Computed values

According to transition-state theory on rev-vdW-DF2//r2SCAN+rVV10, the reaction [C2H5O]* + MoO2Cl2 → Cl* + [C2H5O]MoO2Cl at a full inhibitor layer of ethanol (bound by EtOH → C2H5O* + H*; 5.1 per nm²) on clean C54-TiSi2(001) (in-plane cell area 1.57 nm², pressure of the gas 10 Pa) (remark: not checked against measurements; from a constrained structure, not a true saddle; the slab has a lower form; the top may be a constrained point on the way into the layer; with estimated vibrations) has an Arrhenius E_a of the reaction from the adsorbed state at 400 °C of 0.57 eV, a log10 k_fwd (k_fwd in s⁻¹, adsorbed reactant) at 400 °C of 6.1 and a base-10 logarithm of the reactive sticking coefficient, 400 °C of -7.4.

At the transition-state theory on optB88-vdW//r2SCAN+rVV10 level, the reaction [C2H5O]* + MoCl5 → Cl* + [C2H5O]MoCl4 at a full inhibitor layer of ethanol (bound by EtOH + OH* → C2H5O* + H2O; 4.7 per nm²), less one molecule per cell, on amorphous Ta2O5 with 4.7 OH per nm² (1.27 nm² cell, gas at 10 Pa) (remark: not checked against measurements; from a constrained structure, not a true saddle; one patch of a glass that a learned potential made; the slab has a lower form; the top may be a constrained point on the way into the layer; with estimated vibrations) shows an Arrhenius E_a of the reaction from the adsorbed state at 400 °C of 0.86 eV and a log10 k_fwd (k_fwd in s⁻¹, adsorbed reactant) at 400 °C of 5.5.

At the transition-state theory on HSE06-D3(BJ)//r2SCAN+rVV10 level, the reaction Mo(PhEt)2 → Mo(PhEt)* + PhEt (Mo(PhEt)2 = bis(ethylbenzene)molybdenum) on non-crystalline Si3N4 with areal densities of 4.3 F and 4.3 NH per square nanometre (in-plane cell area 1.16 nm², pressure of the gas 10 Pa) (remark: r2SCAN+rVV10 missed its lab check on sticking probabilities; a lower path may exist; an upper limit; crowded by its periodic images; from a constrained structure, not a true saddle; its edge-sharing tetrahedra may be unusually reactive; one patch of a glass that a learned potential made; the slab has a lower form; with estimated vibrations) shows an Arrhenius E_a of the reaction from the adsorbed state at 250 °C of 2.08 eV and a log10 k_fwd (k_fwd in s⁻¹, adsorbed reactant) at 250 °C of -9.0.

At the transition-state theory on r2SCAN+rVV10 level, the reaction SiH2(NEt2)2 → C8H21N2Si* + H* (by C-H scission; SiH2(NEt2)2 = bis(diethylamino)silane) at a full inhibitor layer of aniline (bound by aniline → C6H6N* + ½ H2; 5.4 per nm²) on bare Cu(111) (1.48 nm² cell, gas at 10 Pa) (remark: not checked against measurements; a surface atom is drawn up, over an unknown barrier; from a constrained structure, not a true saddle; with estimated vibrations) shows an Arrhenius E_a of the reaction from the adsorbed state at 250 °C of 2.70 eV, a lg(A/s⁻¹) for the forward reaction of the adsorbed reactant, T = 250 °C of 12.2, a log10 k_fwd (k_fwd in s⁻¹, adsorbed reactant) at 250 °C of -13.7 and a base-10 logarithm of the reactive sticking coefficient, 250 °C of -28.6.

According to transition-state theory on rev-vdW-DF2//r2SCAN+rVV10, the reaction [C6H6N]* + Si(OH)(OtBu)3 → OH* + [C6H6N]Si(OtBu)3* (Si(OH)(OtBu)3 = tris(tert-butoxy)(hydroxy)silane) at a full inhibitor layer of aniline (bound by aniline → C6H6N* + ½ H2; 2.6 per nm²), less one molecule per cell, on clean Mo(110) surface (in-plane cell area 1.54 nm², pressure of the gas 10 Pa) (remark: not checked against measurements; with estimated vibrations) has an Arrhenius E_a of the reaction from the adsorbed state at 250 °C of 1.30 eV, a log10 k_fwd (k_fwd in s⁻¹, adsorbed reactant) at 250 °C of -0.4, a log10(k_rev/s⁻¹) at 250 °C of 1.2 and a log₁₀ of the forward reaction rate per surface site (s⁻¹) at 250 °C, back reaction ignored of -5.1.

According to transition-state theory on optB88-vdW//r2SCAN+rVV10, the reaction O-H* + Ru(acac)2(CO)2 → O-Ru(acac)(CO)2* + Hacac (Ru(acac)2(CO)2 = bis(acetylacetonato)dicarbonylruthenium) at a full inhibitor layer of (dimethylamino)trimethylsilane (bound by SiMe3(NMe2) + H* → SiC3H9* + C2H7N; 0.7 per nm²) on methyl-terminated amorphous SiO2 with residual OH (2.8 Si-CH3 and 1.4 OH per nm²), a model of SiOCH (in-plane cell area 1.45 nm², pressure of the gas 10 Pa) (remark: not checked against measurements; from a constrained structure, not a true saddle; one patch of a glass that a learned potential made; the slab may have a lower form; the top may be a constrained point on the way into the layer; with estimated vibrations) has an Arrhenius E_a of the reaction from the adsorbed state at 250 °C of 1.66 eV, a log10 k_fwd (k_fwd in s⁻¹, adsorbed reactant) at 250 °C of -4.3, a log10(k_rev/s⁻¹) at 250 °C of 9.1 and a base-10 logarithm of the reactive sticking coefficient, 250 °C of -15.0.

At the transition-state theory on rev-vdW-DF2//r2SCAN+rVV10 level, the reaction C4H7O2* + H2O → nPrCOOH + OH* at a full inhibitor layer of butanoic acid (bound by nPrCOOH → C4H7O2* + ½ H2; 6.3 per nm²) on bare Ru(0001) (1.57 nm² cell, gas at 10 Pa) (remark: r2SCAN+rVV10 missed its lab check on layers' densities and losses; includes a rearrangement of the surface; the saddle may be that of another motion) shows an Arrhenius E_a of the reaction from the adsorbed state at 250 °C of 1.13 eV and a log10 k_fwd (k_fwd in s⁻¹, adsorbed reactant) at 250 °C of 2.3.

At the transition-state theory on rev-vdW-DF2//r2SCAN+rVV10 level, the reaction MoO2Cl2 → MoO2Cl* + Cl* on W(110) surface covered by half a monolayer of oxygen on triply coordinated sites in a (2×1) pattern (in-plane cell area 1.13 nm², pressure of the gas 10 Pa) (remark: this method missed its lab check on sticking probabilities; a bond of the adsorbed molecule is much longer than in the gas; a lower path may exist; a structure isn't fully relaxed; other bonds change too) shows an Arrhenius E_a of the reaction from the adsorbed state at 250 °C of 0.32 eV, a log10 k_fwd (k_fwd in s⁻¹, adsorbed reactant) at 250 °C of 10.3 and a log₁₀ of the forward reaction rate per surface site (s⁻¹) at 250 °C, back reaction ignored of 4.2.

According to transition-state theory on optB88-vdW//r2SCAN+rVV10, the reaction Ru(tmm)(CO)3 → Ru(tmm)(CO)2* + CO* (Ru(tmm)(CO)3 = tricarbonyl(trimethylenemethane)ruthenium) at a full inhibitor layer of isopropanol (bound by iPrOH → C3H7O* + ½ H2; 5.0 per nm²) on pristine (100) surface of TiN (in-plane cell area 1.78 nm², pressure of the gas 10 Pa) (remark: not checked against measurements; with estimated vibrations) has an Arrhenius E_a of the reaction from the adsorbed state at 250 °C of 2.19 eV, a log10 k_fwd (k_fwd in s⁻¹, adsorbed reactant) at 250 °C of -9.8, a log10(k_rev/s⁻¹) at 250 °C of 0.2 and a log₁₀ of the forward reaction rate per surface site (s⁻¹) at 250 °C, back reaction ignored of -18.8.

According to transition-state theory on HSE06-D3(BJ)//r2SCAN+rVV10, the reaction Mo(PhEt)2 → Mo(PhEt)* + PhEt (Mo(PhEt)2 = bis(ethylbenzene)molybdenum) on Co native oxide surface model: wurtzite CoO(0001), 5.7 OH/nm², all bridging (in-plane cell area 1.40 nm², pressure of the gas 10 Pa) (remark: r2SCAN+rVV10 missed its lab check on sticking probabilities; a lower path may exist) has an Arrhenius E_a of the reaction from the adsorbed state at 250 °C of 1.17 eV, a log10 k_fwd (k_fwd in s⁻¹, adsorbed reactant) at 250 °C of 1.9, a log10(k_rev/s⁻¹) at 250 °C of 5.0 and a base-10 logarithm of the reactive sticking coefficient, 250 °C of -7.0.

At the transition-state theory on ωB97M-V//r2SCAN+rVV10 level, the reaction O-H* + InMe3 → O-InMe2* + CH4 (InMe3 = trimethylindium) at a full inhibitor layer of (dimethylamino)trimethylsilane (bound by SiMe3(NMe2) + H* → SiC3H9* + C2H7N; 2.5 per nm²), less one molecule per cell, on amorphous HfO2 with 6.7 OH per nm² (1.19 nm² cell, gas at 10 Pa) (remark: not checked against measurements; one patch of a glass that a learned potential made; with estimated vibrations) shows an Arrhenius E_a of the reaction from the adsorbed state at 250 °C of 1.05 eV, a log10 k_fwd (k_fwd in s⁻¹, adsorbed reactant) at 250 °C of 3.0, a log10(k_rev/s⁻¹) at 250 °C of 3.2 and a base-10 logarithm of the reactive sticking coefficient, 250 °C of -4.4.

At the transition-state theory on r2SCAN+rVV10 level, the reaction Ru(EtCp)2 → C14H17Ru* + H* (by C-H scission; Ru(EtCp)2 = bis(ethylcyclopentadienyl)ruthenium) at a full inhibitor layer of aniline (bound by aniline + OH* → C6H6N* + H2O; 2.7 per nm²) on amorphous MoO3 slab with a surface OH density of 4.1 per nm², modeling the native oxide on molybdenum (in-plane cell area 1.46 nm², pressure of the gas 10 Pa) (remark: not checked against measurements; from a constrained structure, not a true saddle; one patch of a glass that a learned potential made; with estimated vibrations) shows an Arrhenius E_a of the reaction from the adsorbed state at 250 °C of 1.23 eV, a lg(A/s⁻¹) for the forward reaction of the adsorbed reactant, T = 250 °C of 13.6, a log10 k_fwd (k_fwd in s⁻¹, adsorbed reactant) at 250 °C of 1.7, a log10(k_rev/s⁻¹) at 250 °C of 3.2 and a log₁₀ of the forward reaction rate per surface site (s⁻¹) at 250 °C, back reaction ignored of -4.5.

At the transition-state theory on optB88-vdW//r2SCAN+rVV10 level, the reaction Ru(acac)3 → Ru(acac)2* + acac* (Ru(acac)3 = tris(acetylacetonato)ruthenium) on bare TaN(100) (cubic, distorted) (in-plane cell area 1.54 nm², pressure of the gas 10 Pa) (remark: r2SCAN+rVV10 missed its lab check on sticking probabilities; crowded by its periodic images; from a constrained structure, not a true saddle; its electronic state is in doubt; the adsorbed molecule has a nearly broken bond; the ideal slab's distortion is peculiar to this cell; with estimated vibrations) shows an Arrhenius E_a of the reaction from the adsorbed state at 250 °C of 0.56 eV and a log10 k_fwd (k_fwd in s⁻¹, adsorbed reactant) at 250 °C of 6.6.

At the transition-state theory on rev-vdW-DF2//r2SCAN+rVV10 level, the reaction MoO2(acac)* + H2 → MoHO2* + Hacac on hydroxylated monoclinic ZrO2(-111), with 4.5 bridging OH per nm², carrying the product of O-H* + MoO2(acac)2 → O-MoO2(acac)* + Hacac (in-plane cell area 1.33 nm², pressure of the gas 10 Pa) (remark: not checked against measurements) shows an Arrhenius E_a of the reaction from the adsorbed state at 250 °C of 1.43 eV, a log10 k_fwd (k_fwd in s⁻¹, adsorbed reactant) at 250 °C of -2.2, a log10(k_rev/s⁻¹) at 250 °C of 8.7, an Arrhenius activation energy for desorption of the gaseous product at 250 °C of 0.54 eV, a log10 of the desorption rate constant of the gaseous product in s⁻¹ at 250 °C of 12.5 and a base-10 logarithm of the reactive sticking coefficient, 250 °C of -15.5.

At the transition-state theory on r2SCAN+rVV10 level, the reaction [C4H9S]* + Ru(EtCp)2 → EtCp* + [C4H9S]Ru(EtCp) (Ru(EtCp)2 = bis(ethylcyclopentadienyl)ruthenium) at a full inhibitor layer of butanethiol (bound by BuSH → C4H9S* + H*; 4.4 per nm²), less one molecule per cell, on pristine NiSi(010) in the Pnma setting, where b is the smallest lattice parameter (in-plane cell area 1.13 nm², pressure of the gas 10 Pa) (remark: not checked against measurements; from a constrained structure, not a true saddle; the reference layer relaxed to a lower form; the slab has a lower form; with estimated vibrations) shows an Arrhenius E_a of the reaction from the adsorbed state at 250 °C of 3.41 eV, a lg(A/s⁻¹) for the forward reaction of the adsorbed reactant, T = 250 °C of 13.0, a log10 k_fwd (k_fwd in s⁻¹, adsorbed reactant) at 250 °C of -19.8 and a base-10 logarithm of the reactive sticking coefficient, 250 °C of -33.0.

At the transition-state theory on r2SCAN+rVV10 level, the reaction MoO2Br* + H2 → MoHO2* + HBr on amorphous TiO2 with 4.1 OH nm⁻² after the reaction O-H* + MoO2Br2 → O-MoO2Br* + HBr (in-plane cell area 1.46 nm², pressure of the gas 10 Pa) (remark: not checked against measurements; one patch of a glass that a learned potential made; the precursor's own reaction is doubtful) shows an Arrhenius E_a of the reaction from the adsorbed state at 250 °C of 1.16 eV, a lg(A/s⁻¹) for the forward reaction of the adsorbed reactant, T = 250 °C of 9.7, a log10 k_fwd (k_fwd in s⁻¹, adsorbed reactant) at 250 °C of -1.4, a log10(k_rev/s⁻¹) at 250 °C of 9.3, an Arrhenius activation energy for desorption of the gaseous product at 250 °C of 0.37 eV and a log10 of the pre-exponential factor for product desorption in s⁻¹ at 250 °C of 14.9.

At the transition-state theory on r2SCAN+rVV10 level, the reaction O-H* + Ru(EtCp)2 → O-Ru(EtCp)* + EtCpH (Ru(EtCp)2 = bis(ethylcyclopentadienyl)ruthenium) at a full inhibitor layer of acetylacetone (enol) (bound by Hacac + OH* → C5H7O2* + H2O; 2.5 per nm²), less one molecule per cell, on Ru(0001) surface covered by disordered RuO2 with 3.8 OH/nm² (Ru native-oxide model) (in-plane cell area 1.57 nm², pressure of the gas 10 Pa) (remark: not checked against measurements; from a constrained structure, not a true saddle; one patch of a glass that a learned potential made; with estimated vibrations) shows an Arrhenius E_a of the reaction from the adsorbed state at 250 °C of 2.30 eV, a lg(A/s⁻¹) for the forward reaction of the adsorbed reactant, T = 250 °C of 12.6, a log10 k_fwd (k_fwd in s⁻¹, adsorbed reactant) at 250 °C of -9.6, a log10(k_rev/s⁻¹) at 250 °C of 6.8 and a base-10 logarithm of the reactive sticking coefficient, 250 °C of -16.5.

At the transition-state theory on HSE06-D3(BJ)//r2SCAN+rVV10 level, the reaction O-H* + HfCl4 → O-HfCl3* + HCl at a full inhibitor layer of butanethiol (bound by BuSH + OH* → C4H9S* + H2O; 5.8 per nm²) on hydroxylated hexagonal La2O3(0001) slab with a surface OH concentration of 10.0 nm⁻² (in-plane cell area 1.20 nm², pressure of the gas 10 Pa) (remark: not checked against measurements; a higher saddle may lie on the way; from a constrained structure, not a true saddle; other bonds change too; the slab has a lower form; the surface has many forms, and lower ones may exist; with estimated vibrations) shows an Arrhenius E_a of the reaction from the adsorbed state at 250 °C of 1.81 eV, a log10 k_fwd (k_fwd in s⁻¹, adsorbed reactant) at 250 °C of -5.3 and a base-10 logarithm of the reactive sticking coefficient, 250 °C of -18.8.

At the transition-state theory on HSE06-D3(BJ)//r2SCAN+rVV10 level, the reaction O-H* + HfCp(NMe2)3 → O-Hf(NMe2)3* + CpH (HfCp(NMe2)3 = (cyclopentadienyl)tris(dimethylamido)hafnium) on amorphous InGaZnO4 with 6.9 OH per nm² (1.16 nm² cell, gas at 10 Pa) (remark: r2SCAN+rVV10 missed its lab check on sticking probabilities; a higher saddle may lie on the way; crowded by its periodic images; one patch of a glass that a learned potential made; the slab has a lower form) shows an Arrhenius E_a of the reaction from the adsorbed state at 250 °C of 0.96 eV, a log10 k_fwd (k_fwd in s⁻¹, adsorbed reactant) at 250 °C of 5.6, a log10(k_rev/s⁻¹) at 250 °C of 6.7 and a base-10 logarithm of the reactive sticking coefficient, 250 °C of 0.0.

According to transition-state theory on r2SCAN+rVV10, the reaction MoO2Cl2 → MoO2Cl* + Cl* at a full inhibitor layer of acetic acid (bound by AcOH → C2H3O2* + ½ H2; 7.2 per nm²) on clean Pt(111) surface (in-plane cell area 1.67 nm², pressure of the gas 10 Pa) (remark: not checked against measurements; an inhibitor lifts off the surface, over an unknown barrier; from a constrained structure, not a true saddle; includes a rearrangement of the surface; the inhibitors move aside, over an unknown barrier; the top may be a constrained point on the way into the layer; with estimated vibrations) has an Arrhenius E_a of the reaction from the adsorbed state at 400 °C of 0.99 eV, a lg(A/s⁻¹) for the forward reaction of the adsorbed reactant, T = 400 °C of 12.6, a log10 k_fwd (k_fwd in s⁻¹, adsorbed reactant) at 400 °C of 5.2, a log10(k_rev/s⁻¹) at 400 °C of 5.0 and a log₁₀ of the forward reaction rate per surface site (s⁻¹) at 400 °C, back reaction ignored of -3.6.

At the transition-state theory on HSE06-D3(BJ)//r2SCAN+rVV10 level, the reaction O-H* + Ru(dmbd)(CO)3 → O-Ru(CO)3(dmbd·H)* (Ru(dmbd)(CO)3 = tricarbonyl(2,3-dimethylbutadiene)ruthenium) on hydroxylated rutile SnO2 (110) slab with 4.7 terminal OH/nm² and 4.7 bridging OH/nm² (in-plane cell area 1.29 nm², pressure of the gas 10 Pa) (remark: r2SCAN+rVV10 missed its lab check on sticking probabilities; other bonds change too; sensitive to the slab's thickness; the saddle may be that of another motion; with estimated vibrations) shows an Arrhenius E_a of the reaction from the adsorbed state at 250 °C of 1.24 eV, a log10 k_fwd (k_fwd in s⁻¹, adsorbed reactant) at 250 °C of -0.1, a log10(k_rev/s⁻¹) at 250 °C of 4.5 and a log₁₀ of the forward reaction rate per surface site (s⁻¹) at 250 °C, back reaction ignored of -7.8.

According to transition-state theory on rev-vdW-DF2//r2SCAN+rVV10, the reaction MoO2(acac)2 → MoO2(acac)* + acac* (MoO2(acac)2 = bis(acetylacetonato)dioxomolybdenum) on amorphous WO3 slab with a surface OH density of 4.1 per nm², modeling the native oxide on tungsten (in-plane cell area 1.46 nm², pressure of the gas 10 Pa) (remark: this method missed its lab check on sticking probabilities; a higher saddle may lie on the way; an approximate top, which may be no true saddle; one patch of a glass that a learned potential made; with estimated vibrations) has an Arrhenius E_a of the reaction from the adsorbed state at 250 °C of 0.92 eV, a log10 k_fwd (k_fwd in s⁻¹, adsorbed reactant) at 250 °C of 3.4, a log10(k_rev/s⁻¹) at 250 °C of 1.5 and a log₁₀ of the forward reaction rate per surface site (s⁻¹) at 250 °C, back reaction ignored of -0.3.

At the transition-state theory on optB88-vdW//r2SCAN+rVV10 level, the reaction MoO2Cl2 → MoOCl2* + O* at a full inhibitor layer of aniline (bound by aniline → C6H6N* + ½ H2; 4.3 per nm²) on pristine (110) surface of NiAl (in-plane cell area 0.92 nm², pressure of the gas 10 Pa) (remark: not checked against measurements; from a constrained structure, not a true saddle; the inhibitors move aside, over an unknown barrier; the top may be a constrained point on the way into the layer; with estimated vibrations) shows an Arrhenius E_a of the reaction from the adsorbed state at 400 °C of 1.39 eV, a log10 k_fwd (k_fwd in s⁻¹, adsorbed reactant) at 400 °C of 1.8, a log10(k_rev/s⁻¹) at 400 °C of -2.5 and a base-10 logarithm of the reactive sticking coefficient, 400 °C of -12.2.

At the transition-state theory on HSE06-D3(BJ)//r2SCAN+rVV10 level, the reaction Si-H* + Hf(NEtMe)4 → Si-Hf(NEtMe)3* + HNEtMe (Hf(NEtMe)4 = tetrakis(ethylmethylamido)hafnium) on Si(110), with one H on each top Si atom (1.25 nm² cell, gas at 10 Pa) (remark: r2SCAN+rVV10 missed its lab check on sticking probabilities; a higher saddle may lie on the way; crowded by its periodic images) shows an Arrhenius E_a of the reaction from the adsorbed state at 250 °C of 0.70 eV and a log10 k_fwd (k_fwd in s⁻¹, adsorbed reactant) at 250 °C of 5.6.